When an O atom (bonded to 3 In; 3.27 Å from the defect) at an O vacancy holding two H (charge +2; as one H on metal and a hydroxyl; the missing O was bonded to 3 In; nearest metals In at 1.9 Å, In at 2.2 Å, In at 2.7 Å, In at 3.1 Å and In at 3.3 Å) in amorphous In-Zn-O with In:Zn = 5:1 is calculated with LAK on r²SCAN geometries (remark: such values missed their lab check; a learned potential made the glass), the ¹⁷O C_Q is 5.17 MHz.

When an O atom (bonded to 2 In, 1 Ga and 1 Zn; 3.43 Å from the defect) at an O vacancy holding two H (charge +2; as one H on metal and a hydroxyl; the missing O was bonded to 2 In and 1 Ga; nearest metals Ga at 1.8 Å, In at 2.1 Å, In at 2.5 Å, Ga at 2.9 Å and Zn at 3.1 Å) in non-crystalline In–Ga–Zn oxide with [In]:[Ga]:[Zn] = 2:3:1 is calculated with HSE06 on r²SCAN geometries (remark: such values missed their lab check; a learned potential made the glass), the ¹⁷O C_Q is 2.37 MHz.

When an O atom (bonded to 2 Ga and 1 Zn at 1.83 to 2.07 Å) in amorphous Ga-Zn-O with Ga:Zn = 1:5 (defect-free, quenched sample 7) is calculated with r²SCAN with semicore states (remark: such values missed their lab check; a learned potential made the glass), the ¹⁷O C_Q is 5.49 MHz.

When an O atom (bonded to 1 In and 2 Ga; 3.29 Å from the defect) at an O vacancy (charge +2; the missing O was bonded to 3 Ga; nearest metals Ga at 2.1 Å, Ga at 2.4 Å, Ga at 2.5 Å, In at 3.2 Å and Ga at 3.3 Å) in amorphous In-Ga-O with In:Ga = 1:2 is calculated with HSE06 on r²SCAN geometries (remark: such values missed their lab check; a learned potential made the glass), the ¹⁷O C_Q is 5.55 MHz.

When an O atom (bonded to 1 In and 2 Ga; 3.89 Å from the defect) at interstitial H (charge -1; as a hydroxyl; nearest metals Ga at 2.6 Å, Ga at 2.7 Å, Ga at 2.8 Å, Ga at 2.9 Å and Ga at 3.0 Å) in amorphous In-Ga-O with In:Ga = 1:5 is calculated with LAK on r²SCAN geometries (remark: such values missed their lab check; a learned potential made the glass; metals trap two of the electrons, and in HSE06 such forms are almost never as stable as charge +1; includes a lasting rearrangement of the glass), the ¹⁷O C_Q is 5.44 MHz.

When an O atom (bonded to 2 Ga and 1 Zn; 2.84 Å from the defect) at an O vacancy (charge +2; the missing O was bonded to 1 Ga and 2 Zn; nearest metals Ga at 2.3 Å, Zn at 2.4 Å, Zn at 2.9 Å, Ga at 2.9 Å and Ga at 3.1 Å) in amorphous Ga-Zn-O with Ga:Zn = 1:1 is calculated with HSE06 on r²SCAN geometries (remark: such values missed their lab check; a learned potential made the glass), the ¹⁷O C_Q is 4.90 MHz.

We ran LAK on r²SCAN geometries on an O atom (bonded to 3 In and 1 Zn; 2.92 Å from the defect) at an O vacancy (charge +2; the missing O was bonded to 4 In; nearest metals In at 2.3 Å, In at 2.4 Å, In at 2.5 Å, In at 2.8 Å and Zn at 3.4 Å) in amorphous In-Zn-O with In:Zn = 2:1 (remark: such values missed their lab check; a learned potential made the glass; the sign means little, as η is near 1) and found that its ¹⁷O C_Q is 2.89 MHz.

We ran HSE06 on r²SCAN geometries on an O atom (neighbours Zn at 1.93 Å (which has 2 O), Zn at 1.95 Å (4 O), Zn at 1.98 Å (4 O), Zn at 2.04 Å (4 O); 2.88 Å from the defect) at an O vacancy holding one H (charge -1; as H on metal; the missing O was bonded to 1 Ga and 3 Zn; nearest metals Zn at 1.5 Å, Ga at 1.7 Å, Zn at 2.0 Å, Zn at 2.3 Å and Ga at 3.4 Å) in non-crystalline In–Ga–Zn oxide with [In]:[Ga]:[Zn] = 1:3:6 (remark: such values missed their lab check; a learned potential made the glass; metals trap two of the electrons, and in HSE06 such forms are almost never as stable as charge +1) and found that its ¹⁷O C_Q is -2.67 MHz and its asymmetry parameter η of the electric field gradient tensor is 0.61.

We ran LAK on r²SCAN geometries on an O atom (bonded to 3 Ga at 1.87 to 1.88 Å) in amorphous Ga-Zn-O with Ga:Zn = 2:1 (defect-free, quenched sample 3) (remark: such values missed their lab check; a learned potential made the glass) and found that its ¹⁷O C_Q is 4.75 MHz.

We ran DFT-r2SCAN on an O atom (bonded to 3 In; 3.90 Å from the defect) at two interstitial H from a split H2 (charge 0; as one H on metal and a hydroxyl; the metals nearest to either H are In at 1.7 Å, In at 2.7 Å, In at 2.8 Å, In at 2.9 Å and In at 3.2 Å) in amorphous In2O3 (remark: such values missed their lab check; a learned potential made the glass; includes a lasting rearrangement of the glass) and found that its ¹⁷O C_Q is 6.12 MHz and its asymmetry parameter η of the electric field gradient tensor is 0.26.

We ran HSE06 on r²SCAN geometries on an O atom (bonded to 2 In and 1 Zn; 3.34 Å from the defect) at an O vacancy (charge +2; the missing O was bonded to 2 In and 1 Zn; nearest metals In at 2.3 Å, Zn at 2.4 Å, In at 2.6 Å, Zn at 2.9 Å and In at 3.1 Å) in non-crystalline In–Ga–Zn oxide with [In]:[Ga]:[Zn] = 4:1:1 (remark: such values missed their lab check; a learned potential made the glass) and found that its ¹⁷O C_Q is 6.26 MHz.

When an O atom (bonded to 4 In; 2.77 Å from the defect) at interstitial H (charge +1; as a hydroxyl; nearest metals In at 2.5 Å, In at 2.6 Å, In at 2.6 Å, In at 2.7 Å and In at 3.2 Å) in non-crystalline In–Ga–Zn oxide with [In]:[Ga]:[Zn] = 10:1:1 is calculated with LAK on r²SCAN geometries (remark: such values missed their lab check; a learned potential made the glass), the ¹⁷O C_Q is 3.41 MHz.

When an O atom (bonded to 1 In and 3 Zn at 1.95 to 2.29 Å) in non-crystalline In–Ga–Zn oxide with [In]:[Ga]:[Zn] = 5:1:6 (defect-free, quenched sample 5) is calculated with r²SCAN with semicore states (remark: such values missed their lab check; a learned potential made the glass), the ¹⁷O C_Q is 3.83 MHz.

We ran LAK on r²SCAN geometries on an O atom (bonded to 1 In and 2 Ga; 2.76 Å from the defect) at interstitial H (charge +1; as a hydroxyl; nearest metals Ga at 2.5 Å, In at 2.6 Å, Ga at 2.6 Å, In at 2.7 Å and In at 2.8 Å) in non-crystalline In–Ga–Zn oxide with [In]:[Ga]:[Zn] = 3:2:1 (remark: such values missed their lab check; a learned potential made the glass) and found that its ¹⁷O C_Q is 3.60 MHz.

We ran DFT-r2SCAN on an O atom (of a hydroxyl; neighbours Ga at 1.86 Å (which has 5 O), Ga at 1.94 Å (5 O); H at 0.997 Å; 1.0 Å from the defect) at interstitial H (charge +1; as a hydroxyl; nearest metals Ga at 2.3 Å, Ga at 2.3 Å, Ga at 2.5 Å, Ga at 3.3 Å and Ga at 3.3 Å) in amorphous Ga-Zn-O with Ga:Zn = 5:1 (remark: such values missed their lab check; a learned potential made the glass) and found that its ¹⁷O C_Q is 6.70 MHz and its asymmetry parameter η of the electric field gradient tensor is 0.50.

When an O atom (bonded to 1 In and 2 Ga; 2.59 Å from the defect) at interstitial H (charge -1; as a hydroxyl; nearest metals Ga at 2.2 Å, Ga at 2.7 Å, Ga at 2.7 Å, Ga at 2.8 Å and In at 3.0 Å) in non-crystalline In–Ga–Zn oxide with [In]:[Ga]:[Zn] = 1:4:1 is calculated with HSE06 on r²SCAN geometries (remark: such values missed their lab check; a learned potential made the glass; metals trap two of the electrons, and in HSE06 such forms are almost never as stable as charge +1; includes a lasting rearrangement of the glass), the ¹⁷O C_Q is 6.68 MHz.

When an O atom (bonded to 3 Ga; 3.86 Å from the defect) at interstitial H (charge +1; as a hydroxyl; nearest metals Ga at 2.3 Å, Ga at 2.4 Å, Ga at 2.4 Å, Ga at 2.5 Å and Ga at 2.9 Å) in amorphous Ga2O3 (a-Ga2O3) is calculated with DFT-r2SCAN (remark: such values missed their lab check; a learned potential made the glass), the ¹⁷O C_Q is 5.33 MHz and the asymmetry parameter η of the electric field gradient tensor is 0.55.

We ran LAK on r²SCAN geometries on an O atom (bonded to 4 In at 2.15 to 2.20 Å) in amorphous In-Ga-O with In:Ga = 3:1 (defect-free, quenched sample 8) (remark: such values missed their lab check; a learned potential made the glass) and found that its ¹⁷O C_Q is 1.14 MHz.

We ran DFT-r2SCAN on an O atom (bonded to 4 Zn; 3.59 Å from the defect) at interstitial H (charge +1; as a hydroxyl; nearest metals Zn at 2.5 Å, Ga at 2.5 Å, Zn at 2.6 Å, Zn at 2.9 Å and Zn at 3.1 Å) in amorphous Ga-Zn oxide (Ga:Zn = 1:2) (remark: such values missed their lab check; a learned potential made the glass; the sign means little, as η is near 1) and found that its ¹⁷O C_Q is 1.27 MHz and its asymmetry parameter η of the electric field gradient tensor is 0.96.

When an O atom (bonded to 3 Ga; 3.03 Å from the defect) at an O vacancy holding one H (charge -1; as H on metal; the missing O was bonded to 2 In and 2 Zn; nearest metals Zn at 1.7 Å, Zn at 1.9 Å, In at 2.4 Å, Zn at 2.5 Å and Ga at 3.2 Å) in amorphous In-Ga-Zn oxide (In:Ga:Zn = 3:1:1) is calculated with DFT-r2SCAN (remark: such values missed their lab check; a learned potential made the glass; it may ionize in a larger cell; metals trap two of the electrons, and in HSE06 such forms are almost never as stable as charge +1; includes a lasting rearrangement of the glass), the ¹⁷O C_Q is 6.05 MHz and the asymmetry parameter η of the electric field gradient tensor is 0.05.

When an O atom (bonded to 2 In, 1 Ga and 1 Zn; to 1 In and 3 Zn without the defect; 2.76 Å from the defect) at an O vacancy with one H 3.5 Å away (charge -1; as H on metal; the missing O was bonded to 1 In and 3 Zn; the metals nearest to the vacant site are In at 1.6 Å, In at 1.8 Å, Zn at 2.0 Å, Zn at 3.6 Å and In at 3.9 Å) in a-InGaZnO4 model prepared by cooling at 270 K/ps is calculated with LAK on r²SCAN geometries (remark: such values missed their lab check; a learned potential made the glass; metals trap two of the electrons, and in HSE06 such forms are almost never as stable as charge +1; includes a lasting rearrangement of the glass), the ¹⁷O C_Q is 2.87 MHz.

We ran LAK on r²SCAN geometries on an O atom (bonded to 2 In and 1 Ga; 3.61 Å from the defect) at interstitial H (charge +1; as a hydroxyl; nearest metals Ga at 2.4 Å, Ga at 2.4 Å, In at 2.8 Å, In at 2.9 Å and Ga at 3.0 Å) in amorphous In-Ga oxide (In:Ga = 1:1) (remark: such values missed their lab check; a learned potential made the glass; includes a lasting rearrangement of the glass) and found that its ¹⁷O C_Q is 5.92 MHz.

When an O atom (bonded to 2 In and 2 Zn; 2.81 Å from the defect) at an O vacancy with one H 3.9 Å away (charge -1; as H on metal; the missing O was bonded to 1 In and 3 Zn; the metals nearest to the vacant site are In at 1.7 Å, Zn at 1.8 Å, In at 2.4 Å, In at 2.5 Å and Zn at 3.2 Å) in amorphous In-Zn-O with In:Zn = 1:2 is calculated with DFT-r2SCAN (remark: such values missed their lab check; a learned potential made the glass; it may ionize in a larger cell; metals trap two of the electrons, and in HSE06 such forms are almost never as stable as charge +1; includes a lasting rearrangement of the glass), the ¹⁷O C_Q is 3.41 MHz and the asymmetry parameter η of the electric field gradient tensor is 0.60.

When an O atom (bonded to 4 In; to 4 In and 1 Ga without the defect; 3.95 Å from the defect) at interstitial H (charge -1; as a hydroxyl; nearest metals In at 2.4 Å, In at 2.5 Å, In at 2.5 Å, In at 2.6 Å and Ga at 3.0 Å) in amorphous In-Ga oxide (In:Ga = 2:1) is calculated with DFT-r2SCAN (remark: such values missed their lab check; a learned potential made the glass; metals trap two of the electrons, and in HSE06 such forms are almost never as stable as charge +1; includes a lasting rearrangement of the glass; the sign means little, as η is near 1), the ¹⁷O C_Q is -1.35 MHz and the asymmetry parameter η of the electric field gradient tensor is 0.91.